| formula | space group | system | theory | result |
|---|---|---|---|---|
| trigonal Zr2Ni12Si7 | P-3 | substitutional Sb impurity at the Si site (SbSi) (6-fold site), 1-in-14 replacement | OFR2 | density of states within about 0.4 eV of the Fermi level 0.545 states/eV per atom |
| trigonal Mn4FeGe3 | P-31m | neutral Fe monovacancy (VFe), 32-atom supercell | HSEsol | density of states within about 0.4 eV of the Fermi level 0.313 states/eV per atom; spin polarisation near the Fermi level -26.04 %; net spin moment of the cell 63.6 μB; largest spin moment on one atom 3.820 μB |